Computed values

crystal  space group  functional  result
LaHfSbO6  P312, #149  DFT (r2SCAN)  net magnetization 0.00 μB/atom
calcium squarate (CaC4O4)  I4/mcm, #140  DFT (r2SCAN)  G-modulus 38 GPa; elastic modulus 98 GPa